[PBEsol on HSE06 geometries] alpha-alumina (R-3c), H(i)–v(Al) pair, charge -1, spin 1/2, about C1 symmetry, nucleus: Al with 6 O at 1.85 to 1.97 Å, 3.99 Å from the atom with the most spin: quadrupole coupling eQVzz/h of ²⁷Al = 2.34 MHz, net spin on the atom (in its Voronoi cell) = 0.006 electrons
[r2SCAN on HSE06 geometries] aluminum nitride (AlN), O(N) defect, charge 0, spin 1/2, about Cs symmetry, nucleus: Al with 1 O at 1.85 Å and 3 N at 1.86 to 1.89 Å, 3.21 Å from the atom with the most spin (remark: this charge is never the stable one): quadrupole coupling eQVzz/h of ²⁷Al = 8.44 MHz, net spin on the atom (in its Voronoi cell) = 0.010 electrons